With r2SCAN, we obtain for the (112) surface of Hf2Si [I4/mcm] a vacuum work function of 3.5 eV.
Calculations on V3CN2 [P6_3/mmc, no. 194] with r2SCAN yield a formation energy from the elements of -1.0 eV/atom.
Calculations on LiTi2Fe2Rh4Sn3 [I4/mmm, no. 139] with r2SCAN yield a K_0 of 147 GPa.
Calculations on AlMo4N5 (aluminum molybdenum nitride) [R-3m, no. 166] with r2SCAN yield a density of 8.24 g cm⁻³, an energy above the lowest-energy combination of other phases of 103 meV/atom, a crystal binding energy relative to isolated atoms of 5.66 eV/atom and an electronic DOS g(E_F) of 0.25 per eV per atom.